Calculated properties

When a dilute P solute in TmCuGe (P63/mmc) is calculated with r²SCAN (remark: it replaces Ge; with a chemical potential of -1.49 eV for the replaced atom), the dissolution energy from the elemental solute is -2.38 eV.

When dilute-limit Sn incorporation in YCuAl (P-62m) is calculated with r²SCAN (remark: it replaces Al; with a chemical potential of -0.97 eV for the replaced atom), the dissolution energy from the elemental solute is -1.25 eV.

We ran r²SCAN on dilute-limit Cu incorporation in C15 TiCo2 (remark: it replaces Ti; with a chemical potential of -0.82 eV for the replaced atom) and found that its dissolution energy from the elemental solute is -0.10 eV.

We ran r²SCAN on a dilute Co solute in Nb5N6 (P63/mcm) (remark: it replaces Nb; with a chemical potential of -1.92 eV for the replaced atom) and found that its dissolution energy from the elemental solute is -0.03 eV.

When dilute B at the Ge position in CrB-type YGe is calculated with r²SCAN (remark: with a chemical potential of -0.73 eV for the replaced atom), the dissolution energy from the elemental solute is 1.04 eV.

We ran r²SCAN on dilute-limit Ti incorporation in Nb4AlC3 MAX phase (remark: it replaces Nb; with a chemical potential of -0.44 eV for the replaced atom) and found that its dissolution energy from the elemental solute is -1.42 eV.

When dilute-limit Cr incorporation in alpha-Ti3SiC2 is calculated with r²SCAN (remark: it replaces Ti; with a chemical potential of -1.5 eV for the replaced atom), the dissolution energy from the elemental solute is 0.30 eV.

When dilute-limit Cu incorporation in Hf5TaC6 (C2/m) is calculated with r²SCAN (remark: it replaces C; with a chemical potential of -1.38 eV for the replaced atom), the dissolution energy from the elemental solute is 2.31 eV.

When dilute-limit Sn incorporation in YMg2Cu9 (P63/mmc) is calculated with r²SCAN (remark: it replaces Mg; with a chemical potential of -0.43 eV for the replaced atom), the dissolution energy from the elemental solute is -0.32 eV.

When dilute B at the Si position in Ir3Si (I4/mcm) is calculated with r²SCAN (remark: with a chemical potential of -1.7 eV for the replaced atom), the dissolution energy from the elemental solute is 0.59 eV.

When dilute-limit Si incorporation in Co2Al5 (P63/mmc) is calculated with r²SCAN (remark: it replaces Al; with a chemical potential of -0.24 eV for the replaced atom), the dissolution energy from the elemental solute is -0.14 eV.

When dilute B at the Si position in ZrPdCuSi2 (I-4m2) is calculated with r²SCAN (remark: with a chemical potential of -0.35 eV for the replaced atom), the dissolution energy from the elemental solute is 0.57 eV.

We ran r²SCAN on dilute-limit Zr incorporation in β-brass (CuZn) (Pm-3m) (remark: it replaces Zn; with a chemical potential of -0.18 eV for the replaced atom) and found that its dissolution energy from the elemental solute is 0.52 eV.

We ran r²SCAN on dilute Ca at the Hf position in δ-HfN (remark: with a chemical potential of -1.16 eV for the replaced atom) and found that its dissolution energy from the elemental solute is -0.87 eV.

When dilute Sc at the W position in hP12-WB2 is calculated with r²SCAN (remark: with a chemical potential of -0.51 eV for the replaced atom), the dissolution energy from the elemental solute is -1.83 eV.

When a dilute Sb solute in AlB2-type TiB2 (P6/mmm) is calculated with r²SCAN (remark: it replaces Ti; with a chemical potential of -3.35 eV for the replaced atom), the dissolution energy from the elemental solute is 6.18 eV.